Simulation summary

tantalum disilicide (P6<sub>2</sub>22), dissolved Zn, rich limits set by the pure elements or spontaneous vacancies, ignoring other compounds | r2SCAN (remark: not checked against measurements) | Q<sub>int</sub> (equilibrium, Ta-rich, from the most stable site): 4.85 eV | Q<sub>int</sub> (equilibrium, Si-rich, from the most stable site): 4.16 eV
Al<sub>2</sub>O<sub>3</sub> (amorphous, 7.2 OH/nm²) with the adsorbate from O-H* + Ru(PhEt)(Et-chd) → O-Ru(PhEt)(Et-chd·H)*, H2 adsorbed, 1.11 nm² cell | r²SCAN+rVV10 (remark: not checked against measurements; one patch of a glass that a learned potential made; the slab has a lower form) | energy of molecular adsorption, with negative values meaning bound: -0.11 eV
gaseous WHCl2, name: dichlorohydridotungsten | ωB97M-V without VV10//ωB97X-D3(BJ) | net dipole moment: 0.37 D
gaseous Hf(OMe)3(AsH3), name: (arsine)trimethoxohafnium | ωB97M-V//ωB97X-D3(BJ) (remark: not checked against measurements) | EA_ad (rearranged anion structure): 0.65 eV
CuAl2 (I4/mcm), free-standing 3.11 nm thick (110) film, 29 atomic layers, both faces Al-terminated and cut 1.35 Å above the next Al layer, 300 K, current along [001] | PBEsol on rescaled r²SCAN geometries (remark: not checked against measurements) | width-normalized ballistic conductance: 36.4 G₀/nm | ballistic conductance normalised to cross-sectional area: 0.905 ×10¹⁵ S/m² | conductance per unit cross section relative to bulk in the ballistic limit: 0.792 | conductivity ratio σ/σ<sub>bulk</sub> assuming equal, constant relaxation times: 0.657
bare Cu(111) versus amorphous SiO2 with 4.1 OH per nm², initial uptake of HfCl4 after the inhibitor 2,2,6,6-tetramethyl-3,5-heptanedione (enol) (100 Pa; a full layer wherever it stays), precursor at 10 Pa | transition-state theory on r²SCAN+rVV10 (no better than guessing on published processes) (remark: this method missed its lab check on sticking probabilities; first steps on ideal surfaces, not a film's selectivity; one patch of a glass that a learned potential made; the slab has a lower form; this approach missed its lab check on selectivity; uptake on Cu(111) may be too high; uptake on SiO2 is rough) | base-10 logarithm of the uptake rate on Cu(111) relative to SiO<sub>2</sub> at 150 °C: 0.0 | base-10 logarithm of the uptake rate on Cu(111) relative to SiO<sub>2</sub> at 250 °C: 1.7 | base-10 logarithm of the uptake rate on Cu(111) relative to SiO<sub>2</sub> at 350 °C: 2.2
the gas-phase reaction CF4 → CF3 + F | PBE0-D3(BJ) | ΔH<sub>rxn</sub> at 298 K: 525.4 kJ/mol | Δ<sub>r</sub>S(298 K, 1 bar): 162 J/(mol K)
polar o-Hf<sub>0.5</sub>Zr<sub>0.5</sub>O<sub>2</sub> with 6.25% of the cations replaced by Ge, (001) film at -1% biaxial strain, one quasi-random Hf15Zr15Ge2O64 cell, single domain, axis 1 the long one and 3 along the polarization as counted from fluorite | PBEsol (remark: not checked against measurements) | elastic stiffness constant C<sub>11</sub>: 361 GPa | elastic stiffness constant C<sub>22</sub>: 382 GPa | elastic stiffness constant C<sub>33</sub>: 391 GPa | elastic stiffness constant C<sub>23</sub>: 138 GPa | elastic stiffness constant C<sub>13</sub>: 112 GPa | elastic stiffness constant C<sub>12</sub>: 151 GPa